DFT results

compound & symmetry & system & functional & remark & result \\
\hline
Li3H3N2 & Pm & - & vdW-DF2 & - & calculated widest band gap in the vicinity of the Fermi level 2.075 eV; calculated energy gap between occupied and unoccupied states 2.075 eV \\
YMn7O12 & Im-3, no. 204 & lead-on-manganese substitution (PbMn) (4-fold site), sublattice concentration 1/14 & r²SCAN & not the ground state & density of states N(E) averaged over approximately E$_{F}$ ± 0.4 eV 0.160 states/eV per atom; spin polarization ratio near the Fermi energy 99.65 %; maximum local spin moment 4.067 Bohr magnetons \\
Ca$_{5}$Ge$_{3}$O$_{11}$ & No. 2 & Bi$_{\mathrm{Ge}}$ (site 3 of 3), 1-in-6 replacement & r²SCAN & - & total spin moment per cell 1 Bohr magnetons; maximum local spin moment 0.343 Bohr magnetons \\
Ca4N2ClI & R-3m & - & SOGGA & - & calculated bandgap 2.16 eV \\
Fe2Al & I41/amd & (110) surface, 3.8 Å film & HISS & doubtful: it includes the strain energy of another functional's geometry & surface energy per unit area 1.90 J m⁻² \\
Ti$_{8}$Ta (110) & No. 139 & film 18.4 angstroms in thickness & EAM (force field) & - & surface energy per unit area 1.28 J m⁻² \\
Ca5Ir3O12 & P-62m & Pb substituting for Ir, 1 in 6 & HSE06 & - & density of states N(E) averaged over approximately E$_{F}$ ± 0.4 eV 0.210 states/eV per atom \\
SrPd2Si2 & I4/mmm & (100) surface, 6.4 Å film & HSE06 & - & density of states N(E) averaged over approximately E$_{F}$ ± 0.2 eV 0.355 states/eV per atom \\
Bi$_{2}$O$_{2}$Se & No. 15 & - & r²SCAN & - & calculated bandgap 1.43 eV \\
Ca3Mn2O7 & Cmc21 & F substituting for O (site 3 of 4), 1 in 28 & PBEsol & not the ground state & substitution energy -0.98 eV \\
PuCl3 & P63/m & Ti substituting for Pu, 1 in 6 & PBEsol & - & substitution energy 2.75 eV \\
BeHgZn3Te5 & Imm2, no. 44 & (100) face, 6.4 Å thick layer & N12 & doubtful: it includes the strain energy of another functional's geometry & surface energy per unit area 0.22 J m⁻² \\
TiVS2 & P-31m & - & r²SCAN & doubtful & TiS–VS mixing energy (P63/mmc endmembers as reference) 8.900 meV per atom \\
RuB & I41md & - & rMS-RPBEl & - & density of states N(E) averaged over approximately E$_{F}$ ± 0.2 eV 0.619 states/eV per atom; avg. Fermi velocity v$_{F}$ 3.185 10⁵ m/s \\
In$_{3}$AlSb$_{4}$ & No. 38 & neutral V$_{\mathrm{Sb}}$ (next to 2 Al and 2 In), relative to the pure elements, supercell of 32 atoms & MACE-MPA-0 (machine-learned potential) & - & energy of formation 2.42 eV \\
Cs$_{2}$AgCoI$_{6}$ & No. 164 & - & PBEsol & - & V/N 37.7 Å^3/atom \\